Calculated properties

Compound  Space group  System  Theory  Remark  Result
antimony(III) telluride (Sb2Te3)  -  antimony recoil atom, tetradymite, 140-atom cell, T = 0 K, lattice relaxed with r2SCAN+rVV10, knock-on atom with 6 Te neighbours, launched along [-0.84 1 -0.16 -0.28], 14° from pointing straight at a bonded neighbour, 0.8 Å miss distance from the Te atom 3.1 Å ahead, one MD trajectory, recoil energy 10.9 eV  RPBE on r2SCAN geometries  not checked against measurements  excess potential energy ΔE_pot over the pristine lattice at the trajectory's highest-energy snapshot 6.65 eV
tungsten diselenide (WSe2)  -  tungsten recoil atom, 2H polytype, bonded to 6 Se, 150-atom cell at 0 K, r2SCAN+rVV10 lattice, recoil about 3° off [-1010] and 38° from a bonded neighbour, impact parameter 1.6 Å to the W atom 2.9 Å ahead, single trajectory at 42.8 eV recoil energy  r2SCAN meta-GGA  not checked against measurements  excess potential energy ΔE_pot over the pristine lattice at the trajectory's highest-energy snapshot 31.83 eV
aluminum antimonide (AlSb)  F-43m, no. 216  aluminum recoil atom, 4-fold coordinated by Sb, 144 atoms in the cell, 0 K, knock-on direction ≈3° from [100] and 53° from an outward bond vector, Sb atom 4.7 Å ahead and 2.0 Å off that line, one run with recoil energy 14.3 eV  HSE06 on r2SCAN geometries  not checked against measurements  excess potential energy ΔE_pot over the pristine lattice at the trajectory's highest-energy snapshot 12.07 eV
silicon dioxide (SiO2)  -  silicon recoil atom, α-quartz form, 0 K, 180-atom system, one knock-on event transferring 35.7 eV in the [-0.06 -0.94 1 0.29] direction to an atom with 4 bonded O neighbours, aimed 48° away from one, initial line of flight missing the O site 1.1 Å ahead by 1.2 Å  r2SCAN molecular dynamics  -  ΔE_pot at 37.63 fs (relative to the pristine crystal) 24.42 eV; ΔE_pot at 55.69 fs (relative to the pristine crystal) 26.43 eV; ΔE_pot at 81.59 fs (relative to the pristine crystal) 26.88 eV; ΔE_pot at 122.85 fs (relative to the pristine crystal) 27.12 eV; ΔE_pot at 186.17 fs (relative to the pristine crystal) 24.41 eV; ΔE_pot at 275.55 fs (relative to the pristine crystal) 20.70 eV